Formula, Space group, System, Theory, Remark, me* [m_e]
monoclinic N, No. 12, at a pressure of 1 GPa, GLLB-SC, doubtful: the differences between the cells may be largely numerical noise or rounding, 1.81
monoclinic Cu2SO4, No. 13, -, r²SCAN, -, 0.70
Mg5HgSTe5, Pmm2, -, GGA-PBEsol, -, 0.15
tetragonal LiAg2PSe4, No. 82, -, SOGGA, -, 0.16
orthorhombic CsAgO2, No. 47, -, MGGAC, -, 1.01
MgCd3Zn2Se6, Cm, -1% biaxial strain in the (001) plane, GGA-PBEsol, -, 0.09
rhombohedral Sr2TeBr2, No. 166, -, r2SCAN+rVV10, -, 0.58
triclinic C3H7NO2, No. 2, at a pressure of 1 GPa, mTASK, -, 4.68
monoclinic Lu2OS2, No. 14, at a pressure of 7.5 GPa, r²SCAN, doubtful, 1.55
orthorhombic ordered YSc0.5In0.5N2, No. 47, constrained to the Y2ScGaN4 lattice, r2SCAN+rVV10, -, 0.28
CO2-III, No. 64, at a pressure of 1 GPa, r2SCAN+D4, -, 0.72
vacancy-ordered double perovskite Rb2SeBr6, No. 225, at a pressure of 2 GPa, TASK, -, 0.41